First-principles data

Compound	Case	Method	Remark	Electron energy at which the ionization cross section peaks [eV]
gaseous CaMe2	name: dimethylcalcium	binary-encounter-Bethe (BEB) theory on G0W0 levels//ωB97X-D3(BJ)	not checked against measurements	56